{"formula": "AuCu I", "case": "(110) facet, 12.3 Å thin film", "xc": "DFT (LDA)", "remark": "doubtful", "density of states N(E) averaged over approximately EF ± 0.2 eV [states/eV per atom]": 0.267}
{"formula": "gallium phosphide", "sg": "C2/m", "case": "Pᵢ[0] defect, 36-atom supercell at -1% (112̄0) epitaxial strain", "xc": "DFT-PBE", "remark": "doubtful", "total spin moment per cell [μB]": 0.482, "largest on-site spin moment [μB]": 0.147}
{"formula": "GaAl3O6", "sg": "R-3", "case": "Cd substituting for Ga, 1 in 4", "xc": "PBE+D3", "total spin moment per cell [μB]": 1, "largest on-site spin moment [μB]": 0.107}
{"formula": "SiGe₃N₄O₂", "sg": "P1", "xc": "DFT-PBE", "V/N [Å^3/atom]": 13.7}
{"formula": "Si₂CGe", "sg": "P6₃mc", "case": "Ga_Si defect (3-fold site), Ga doping level: 6.25%", "xc": "DFT-PBEsol", "density of states N(E) averaged over approximately EF ± 0.4 eV [states/eV per atom]": 0.176}
{"formula": "Ge2CSi3N8", "sg": "Pm", "xc": "DFT-PBEsol", "V/N [Å^3/atom]": 10.4}
{"formula": "L11 NiCu", "case": "(112̄0) facet, 7.5 Å thin film", "xc": "DFT-PBE", "net magnetic moment μ [μ_B/atom]": 0.20}
{"formula": "15R-zinc sulfide", "case": "Ga_Zn defect (site 4 of 5), 1-in-20 replacement", "xc": "PBE0", "remark": "doubtful", "theoretical max. energy gap near EF [eV]": 2.444, "total spin moment per cell [μB]": 0.500, "largest on-site spin moment [μB]": 0.124, "measured": "undoped ZnS (β, F-43m): band gap 3.66 eV"}
{"formula": "MnFeCo6Pt2Ni6", "sg": "I-42m", "xc": "MACE-MPA-0 (machine-learned potential)", "Hill shear modulus [GPa]": 102.1, "VRH-averaged elastic modulus E [GPa]": 260.9, "frequency of the highest optical mode at Γ in the computed cell [cm⁻¹]": 253.0, "ΔH_mix relative to FeCo₃PtNi₃ (P4̄m2) and MnCo₃PtNi₃ (P4̄m2) [meV/atom]": -3.145}
{"formula": "CaCd2As2", "sg": "P-3m1", "case": "neutral Cd-on-As antisite, 30-atom cell, from the pure elements", "xc": "DFT (LDA)", "remark": "doubtful: it includes the strain energy of another functional's geometry", "defect formation energy [eV]": 2.47}
{"formula": "TiSiO4", "sg": "C2", "xc": "DFT-PBEsol", "formation energy per atom [eV atom⁻¹]": -2.93}
{"formula": "RbInTe₂", "sg": "I4/mcm", "case": "(101) facet, 5.6 Å thin film", "xc": "DFT-r2SCAN", "valence band maximum below the vacuum level [eV]": 4.70}
{"formula": "IrCo3", "sg": "P-6m2", "xc": "DFT-r2SCAN", "density of states N(E) averaged over approximately EF ± 0.4 eV [states/eV per atom]": 0.866, "electron spin polarization in an energy window around EF [%]": -41.40, "largest on-site spin moment [μB]": 2.002}
{"formula": "Pb₃SiC₂", "case": "ultrathin sheet", "xc": "DFT-r2SCAN", "density of states N(E) averaged over approximately EF ± 0.4 eV [states/eV per atom]": 0.285}
{"formula": "BaSrPt₂As₂", "sg": "P3̄m1", "case": "Ba_Sr[0] defect, 24-site supercell", "xc": "DFT-PBEsol", "average outward relaxation of the first-neighbor shell around the defect [Å]": 0.045, "largest displacement magnitude among host-lattice atoms [Å]": 0.090}
{"formula": "BiSbTe₃", "case": "ultrathin sheet, +3% in-plane biaxial strain", "xc": "DFT-PBEsol", "conduction band minimum below the vacuum level [eV]": 4.73}
{"formula": "ordered Ge₀.₃₇₅Sn₀.₃₇₅Si₀.₂₅", "sg": "Cm", "xc": "PET-MAD-S 1.6 (machine-learned potential)", "formation energy per atom [eV atom⁻¹]": 0.19}
{"formula": "orthorhombic iridium monosilicide", "case": "(100) facet, 8.4 Å thin film", "xc": "DFT-PBE", "surface energy [J m⁻²]": 2.49}
{"formula": "Fe2PtNi", "sg": "P2/m", "case": "Cr substituting for Fe (next to 6 Fe, 4 Ni and 2 Pt), 1 in 16", "xc": "DFT-PBE", "remark": "doubtful", "density of states N(E) averaged over approximately EF ± 0.4 eV [states/eV per atom]": 0.985, "electron spin polarization in an energy window around EF [%]": -51.63, "total spin moment per cell [μB]": 44.71, "largest on-site spin moment [μB]": 2.853}
{"formula": "LiBeP", "sg": "P4/nmm", "case": "neutral P vacancy, 48-atom cell", "xc": "DFT-PBE", "remark": "doubtful", "total spin moment per cell [μB]": 0.111, "largest on-site spin moment [μB]": 0.005}
{"formula": "gallium(III) sulfide", "sg": "R3̄c", "case": "(112̄0) facet, 6.2 Å thin film", "xc": "HSE06@PBE", "conduction band minimum below the vacuum level [eV]": 4.73}
{"formula": "In₄NP₂As", "sg": "R3m", "case": "(112̄0) facet, 6.1 Å thin film", "xc": "DFT (LDA)", "remark": "doubtful: it includes the strain energy of another functional's geometry", "surface energy [J m⁻²]": 0.73}
{"formula": "Al7P2As5", "sg": "R3m", "case": "Sn substituting for Al (site 1 of 7), 1 in 21", "xc": "DFT-PBEsol", "theoretical max. energy gap near EF [eV]": 1.048, "theoretical energy gap between occupied and unoccupied states [eV]": 0.000}
{"formula": "CoPt₂Ni₂", "sg": "Imm2", "case": "(010) facet, 7.2 Å thin film", "xc": "DFT-PBEsol", "net magnetic moment μ [μ_B/atom]": 0.83}